Simulation summary

| crystal | symmetry | system | method | remark | result |
|---|---|---|---|---|---|
| m-hafnium(IV) oxide | - | tellurium replacing oxygen, on O bonded to 3 Hf at 2.08 Å on average, magnetization 1 μB per cell at charge +1 and 0 μB per cell at charge 0 | HSE06 + one-dimensional multiphonon theory | it has rearranged away from the named sites; one charge is never the lowest (negative U); other routes probably dominate; depends on where the coupling is taken; such values missed their lab check badly, and real capture can be far faster | direct NMP electron capture cross section, 300 K, charge state +1 3.1e-22 cm²; direct NMP electron capture cross section, 150 K, charge state +1 7.7e-24 cm²; direct NMP electron capture cross section, 450 K, charge state +1 7.5e-21 cm²; electron trapping coefficient at room temperature via direct multiphonon emission, trap charge state +1 prior to capture 2.9e-15 cm³/s; local Arrhenius activation energy of the electron-capture cross-section σ_n at about 300 K, trap charge +1 before capture 0.19 eV |
| clean Ru(0001) | - | reaction Ru(EtCp)2 → C14H17Ru* + H* (by C-H scission; Ru(EtCp)2 = bis(ethylcyclopentadienyl)ruthenium) at a full inhibitor layer of hexafluoroacetylacetone (enol) (bound by Hhfac → C5HO2F6* + ½ H2; 2.5 per nm²), less one molecule per cell,, 1.57 nm² surface unit cell, gas-phase pressure of 10 Pa | transition-state theory on optB88-vdW//r²SCAN+rVV10 | not checked against measurements; with estimated vibrations | log k (base 10, k in s⁻¹) for the surface reaction from the adsorbed state at 250 °C 10.7; log k_b (base 10, backward reaction, s⁻¹) at 250 °C 10.2; log10 of the reaction probability per surface collision at 250 °C 0.0 |
| interstitial O2 molecule in a-InGaZnO of composition In:Ga:Zn = 1:1:2 | - | at the edge of a void, where it stays an S = 1 O2 molecule at net charge 0, one O with no metal neighbor and the other attached to Zn at 2.46 Å | HSE06 hybrid DFT | a learned potential made the glass; not checked against measurements, and a related check on crystals missed; one site in one model | (2−/0) CTL below the CBM 0.36 eV; (−/0) CTL below the CBM 0.38 eV; (2−/−) CTL below the CBM 0.34 eV |
| gaseous NiCl2⁻ | - | doublet, anion of: nickel dichloride | ωB97X-D3(BJ) | - | mode 1 harmonic frequency (4 modes sorted low to high) 89 cm-1; mode 2 harmonic frequency (4 modes sorted low to high) 113 cm-1; mode 3 harmonic frequency (4 modes sorted low to high) 282 cm-1; mode 4 harmonic frequency (4 modes sorted low to high) 399 cm-1 |
| gas-phase dissociation Ru(dmbd)(CO)2 → Ru(CO)2 + dmbd | - | dmbd: 2,3-dimethylbutadiene | B2GP-PLYP-D3(BJ)//ωB97X-D3(BJ) | not checked against measurements | bond dissociation energy at 0 K 2.93 eV |
| TiAl3 | I4/mmm | H migration by the interstitial mechanism | r²SCAN+rVV10 on rescaled r²SCAN geometries | not checked against measurements | migration barrier for 3D diffusion without ZPE correction 0.99 eV; 3D diffusion barrier with r2SCAN zero-point correction 0.97 eV |
| cubic CsHgCl3 | - | r²SCAN geometry | r²SCAN + spin-orbit coupling | without dispersion, so weakly bound layers or chains may lie too far apart; its Fermi surface is small, so slight doping could change this greatly; it has a gap, or nearly one, in some functional, so may be no metal | G/A (ballistic) across (001) 0.0122 ×10¹⁵ S/m²; G/A (ballistic) across (110) 0.0134 ×10¹⁵ S/m²; G/A (ballistic) across (111) 0.0135 ×10¹⁵ S/m² |
| gas-phase reaction SnH3(OiPr) → SnH3 + OiPr | - | - | a collision-limit estimate on PBE0-D3(BJ) | not checked against measurements | upper-limit estimate of log10(k_∞ / s⁻¹) at T = 200 °C -15.8; upper-limit estimate of log10(k_∞ / s⁻¹) at T = 300 °C -9.9; upper-limit estimate of log10(k_∞ / s⁻¹) at T = 400 °C -5.7 |
| β-gallium sesquioxide | - | chromium replacing gallium, charge +1, spin 1, on the Ga site with 6 O at a mean 2.00 Å, about Cs symmetry, nucleus: Ga with 4 O at 1.83 to 1.89 Å, 3.44 Å from the atom with the most spin, mean of 2 alike | DD-PBE0 on HSE06 geometries | - | ⁶⁹Ga quadrupole coupling constant 19.3 MHz; site spin magnetisation (Voronoi-cell integration) 0.001 electrons |
| hydroxylated (0001) surface of α-Al2O3 at a bridging OH coverage of 15.3 nm⁻² | - | band of the Al-O stretch of OH bonded to two Al (mixed with the motion of the slab's own bonds; 2 modes per cell) at the reacting site after the step O-H* + O-HfCl3* → (O)2HfCl2* + HCl (earlier: HfCl4 binds at O-H and loses Cl as HCl), cell area 1.4 nm² | r²SCAN+rVV10 | not checked against measurements; the product may have lower forms; less sure, as it couples to atoms that were held | infrared intensity I_⊥ (per cell, field perpendicular to the surface plane) 16 km/mol |
| bixbyite diindium trioxide | - | phosphorus replacing oxygen, net magnetization 1 μB (q = +2), 0 μB (q = +1) | HSE06 hybrid DFT | it has rearranged away from the named sites; one charge is never the lowest (negative U); such energies were too low in their lab check | classical (Franck-Condon) emission energy for radiative electron capture at charge +2 0.21 eV; vertical defect-to-conduction-band transition energy, initial charge +1 1.86 eV |
| native-oxide Si-H bond rupture by HF in aqueous media (Si(OSiH3)3-H cluster model of the oxide on silicon) | - | with 3 extra explicit water molecules and 1 M etchant, via an associative route | PBE0-D3(BJ)/SMD//B3LYP-D4 | this method missed its lab check | Gibbs energy change ΔG for forming the prereaction complex from the separated reactants at 25 °C 37.6 kJ/mol; G(TS1) − G(separated reactants) for Si–F bond formation with H transfer at 25 °C 64.3 kJ/mol; ΔG(INT) vs. separated reactants (adduct, 25 °C) 56.5 kJ/mol; G(TS2) − G(separated reactants) for Si–H cleavage with 2 H transfers at 25 °C 79.4 kJ/mol; ΔG of the product complex vs. separated reactants (25 °C) -54.7 kJ/mol |
| wolfram | Im-3m | substitutional nickel | r2SCAN meta-GGA | - | point-defect relaxation volume from a 216-site supercell calculation -4.1 Å³; distance from the point-defect atom to the closest tungsten atom 2.74 Å; net atomic charge of the Ni defect atom from Bader analysis -0.32 e |
| amorphous indium zinc oxide with an atomic In:Zn ratio of 1:1 | - | In atom (bonded to 6 O; 2.85 Å from the defect) at interstitial H (charge +1; as a hydroxyl; nearest metals In at 2.6 Å, In at 2.6 Å, In at 2.7 Å, In at 2.8 Å and In at 2.8 Å) | r2SCAN meta-GGA | such values missed their lab check, which had only other elements; a learned potential made the glass; includes a lasting rearrangement of the glass | ¹¹⁵In quadrupole coupling C_Q (eQV_zz/h) 289 MHz; EFG asymmetry parameter η 0.73 |
| Ge-substituted GaN (P63mc, N-site dopant fraction 6.25%, dopant concentration 2.7×10²¹ cm⁻³) | - | periodic charge-neutral doping, pristine r2SCAN lattice constants, SOC not included | TASK on r²SCAN geometries | not checked against measurements; the valence band edge is ill-defined | calculated mean energy of the third-lowest majority-spin impurity band in the gap (above the valence band edge) 1.43 eV; calculated bottom of the third-lowest majority-spin impurity band in the gap (above the valence band edge) 0.75 eV; calculated top of the third-lowest majority-spin impurity band in the gap (above the valence band edge) 2.01 eV; filling of the third-lowest majority-spin impurity band in the gap 81 %; share on Ge of the third-lowest majority-spin impurity band in the gap 33 %; share on Ge's neighbors of the third-lowest majority-spin impurity band in the gap 28 % |
| bare Mo(110) | - | bis(cyclopentadienyl)dihydridomolybdenum adsorbed on a full inhibitor layer of bis(dimethylamino)dimethylsilane (bound by SiMe2(NMe2)2 → SiC6H17N2* + ½ H2; 2.0 per nm²), 1.54 nm² cell | r²SCAN+rVV10 | - | closest approach of the molecule's Mo to any inhibitor H atom 3.35 Å; height of the precursor Mo atom above the topmost heavy atom of the undisturbed layer 1.7 Å; net QTAIM (Bader) charge of the adsorbed species 0.01 e |
| Ge-substituted 4H-SiC (P63mc, 2.78% of C atoms replaced, dopant density 1.3×10²¹ cm⁻³) | - | ordered array of neutral impurities on quasi-cubic (k) sites, 4 nearest-neighbor Si, pure host's r2SCAN lattice, local symmetry 3m, spin-orbit coupling neglected | r2SCAN meta-GGA | not checked against measurements; another form is close in energy, and other methods may prefer it; the valence band edge is ill-defined | E_v(doped) − E_v(undoped) for the lowest sublevel of the split edge -0.236 eV; weight of the lowest split VBM level in the spectral function 64 %; doping-induced shift of the second-lowest VBM-derived level 0.683 eV; share of the valence-band-edge spectral weight in the second-lowest split level 32 % |
| amorphous SiO2 with 2.1 OSiMe3 and 2.1 OH per nm² | - | surface O atom (bonded to 2 Si; 4.9 Å below the surface's top heavy atom; one of 17 alike) | HSE06 ΔSCF on r²SCAN+rVV10 geometries | its lab check passed, but had no case like this; one small patch, and a learned potential made the glass; the surface is metastable, as it has a lower form | O 1s photoelectron peak position on a vacuum-referenced binding-energy scale calibrated with one experimental line 537.46 eV; O 1s BE shift from the substrate signal -0.09 eV |
| gaseous WPhF5 | - | name: pentafluoro(phenyl)tungsten | binary-encounter-Bethe (BEB) theory on Hartree-Fock orbitals with an ωB97M-V threshold | not checked against measurements; Hartree-Fock's electronic state may differ from DFT's | total cross section for ionization by electron impact at 70 eV 18.2 Å²; total cross section for ionization by electron impact at 100 eV 18.8 Å²; total cross section for ionization by electron impact at 200 eV 16.3 Å²; total cross section for ionization by electron impact at 500 eV 10.3 Å²; total cross section for ionization by electron impact at 1000 eV 6.47 Å² |
| tetragonal (P42/nmc) HfO2 with Ce on 12.5% of the cation sites | - | clamped to the polar phase's (111) plane at +2% biaxial strain, in its own lowest orientation, one quasi-random Hf28Ce4O64 cell | r²SCAN+rVV10 | the tetragonal cell is distorted, and is tetragonal only on average | average AIM (Bader) charge of Ce 2.42 e; average AIM (Bader) charge of Hf 2.73 e; average AIM (Bader) charge of O -1.35 e |
| bare, unpassivated (10-10) GaN | - | surface Ga atom (bonded to 3 N, and to C of the adsorbate; 0.2 Å above the adsorbate-free surface's top heavy atom) beside reacted SiMe3(NMe2) (split into C4H12NSi (on Ga and N) and CH3 (on Ga)), θ = 1.01 nm⁻² | HSE06 ΔSCF on r²SCAN+rVV10 geometries | its lab check passed, but had no case like this; its calibration, in a metal, may not carry over; other products may be lower | Ga 2p3/2 binding energy (referenced to the vacuum level of the adsorbate-free surface, calibrated to one measured line) 1121.91 eV |
| a-Ta2O5 (4.7 OH/nm²) | - | reaction O-H* + Hf(MeCp)2Me2 → O-Hf(MeCp)Me2* + MeCpH (Hf(MeCp)2Me2 = dimethylbis(methylcyclopentadienyl)hafnium), 1.27 nm² surface unit cell, gas-phase pressure of 10 Pa | transition-state theory on ωB97M-V//r²SCAN+rVV10 | r2SCAN+rVV10 missed its lab check on sticking probabilities; one patch of a glass that a learned potential made; the slab has a lower form; with estimated vibrations | log10 of net reaction events per site per second at 150 °C, disregarding competing reactions -5.8; log10 of net reaction events per site per second at 250 °C, disregarding competing reactions -3.2; log10 of net reaction events per site per second at 350 °C, disregarding competing reactions -3.0; log10 of net reaction events per site per second at 450 °C, disregarding competing reactions -2.9 |
| free sheet of graphene | - | etch step ClF3(g) → ClF2 (near the surface, with no covalent bond to it) + F (on 1 C), where the ClF2 is held as an anion (ClF3 breaking its Cl-F bond), 1.30 nm² cell | r²SCAN+rVV10 | - | TS Bader partial charge on the reacting Cl atom 0.62 e; TS Bader partial charge on the reacting F atom -0.51 e |
| a-InGaZnO (In:Ga:Zn = 1:3:2) | - | O atom (neighbours Ga at 1.88 Å (which has 4 O), Ga at 1.90 Å (4 O), Ga at 1.99 Å (5 O); 3.3 Å from the defect) at an O vacancy (charge +2; the missing O was bonded to 1 In, 1 Ga and 1 Zn; nearest metals Zn at 2.4 Å, In at 2.5 Å, Ga at 2.8 Å, Zn at 3.1 Å and Zn at 3.3 Å) | HSE06 on r²SCAN geometries | such values missed their lab check; a learned potential made the glass | ¹⁷O C_Q 4.50 MHz; EFG asymmetry parameter η 0.27 |